formula & space group & theory & result \\
\hline
AsBaPd & P-6m2 & r2SCAN+rVV10 & arsenic 4p occupation number per atom 4.2; occupied As 4p band centre relative to E$_{F}$ -2.28 eV \\
CsLaGeI6 & P312 & r2SCAN+rVV10 & Bader partial charge averaged over Cs sites 0.84 e; Bader partial charge averaged over La sites 1.88 e; Bader partial charge averaged over Ge sites 0.80 e; Bader partial charge averaged over I sites -0.59 e \\
Sr3PdZn3 & C2/m & DFT-r2SCAN & avg. Bader vol. (Sr) 22.9 Å^3; avg. Bader vol. (Pd) 29.4 Å^3; avg. Bader vol. (Zn) 31.5 Å^3 \\
CoNi3 & Imm2 & DFT-r2SCAN & formation energy 0.0 eV per atom \\